Calculations on rhombohedral magnesium hexafluorozirconate (MgZrF₆) (R-3) with r2SCAN yield a modulus of rigidity (G) of 23 GPa and a Young's modulus E of 39 GPa.
With HSE06, we obtain for cubic Cs₂RhTlH₆ (cesium rhodium thallium hydride) (Fm-3m) a calculated smallest direct band-gap energy Eg,dir of 2.54 eV.
Calculations on trigonal KCoO₂ (potassium cobalt oxide) (P3₁21) with r2SCAN+U fit to orders yield a width of the magnon spectrum from mapping the energies of magnetic orders onto a spin model of 124 meV, a paramagnetic Curie temperature θp by total-energy mapping of magnetic orders of -1076 K, a spin-wave velocity vsw from exchange constants fitted to different magnetic orders of 41.2 km/s and a T_N^MF (total-energy mapping) of 977 K.
Calculations on monoclinic NaCu₃Se₂ (sodium copper selenide) (P2/c) with HSE06 yield a calculated smallest direct band-gap energy Eg,dir of 1.53 eV, a D_calc of 4.93 g/cc and an energy relative to the most stable decomposition products of 41 meV atom⁻¹.
With r2SCAN, we obtain for monoclinic ordered Rb₀.₂Na₀.₂Li₀.₆Br (P2₁) a ΔHf of -1.77 eV atom⁻¹.
Calculations on Tl3CuMn2S4 (Cm) with r2SCAN yield a net magnetization of 0.00 μB/atom.
Calculations on rhombohedral KLaO₂ (potassium lanthanum oxide) (R-3m) with PBE yield a ΔHf of -2.63 eV atom⁻¹.
With r2SCAN, we obtain for tetragonal ZnBe₄Se₅ (zinc beryllium selenide) (I-4) a net magnetization of 0.00 μB/atom.
With r2SCAN, we obtain for orthorhombic Ti-V-Mn compound TiVMn (Cmcm) a ΔHf of -0.12 eV atom⁻¹.
Calculations on orthorhombic CuAlSnSe₄ (copper aluminum tin selenide) (P222) with r2SCAN with spin-orbit coupling yield a Rashba parameter at the conduction band minimum (r2SCAN) of 0.19 eV Å, a uniaxial spin fraction at the CB edge (r2SCAN) of 50 %, an overall single-axis fraction of the CBM spin texture (r2SCAN) of 50 % and a valley splitting Δv of the valence band edge at the r²SCAN level of 0.000 meV.
Calculations on MnNbCl6 (R3) with r2SCAN+U+rVV10 yield an atomic volume of 24.9 Å^3/atom.
Calculations on EuBe3Al2O7 (Cm) with r2SCAN+U, with Eu²⁺ and U = 5 eV yield a position of the lowest unoccupied 4f level (r2SCAN+U) of 12.6 eV and a position of the highest occupied 4f level (r2SCAN+U) of 2.1 eV.